compound & case & functional & remark & isotropic ⁷⁵As hyperfine coupling a [MHz] & axial ⁷⁵As hyperfine coupling b (A∥ = a + 2b) [MHz] \\
\hline
zinc blende GaAs & Si$_{As}$–Si$_{As}$ complex, charge -1, spin 1/2, about C2v symmetry, nucleus: As with 4 Ga at 2.45 to 2.46 Å, 4.01 Å from the atom with the most spin, mean of 2 alike & PBEsol on HSE06 geometries & probably depends on the cell's size; rough, as it's sensitive to the k-mesh; the isotropic part lacks core polarization; in a test radical the isotropic part was over 25% off the all-electron value & -3.99 & 5.95 \\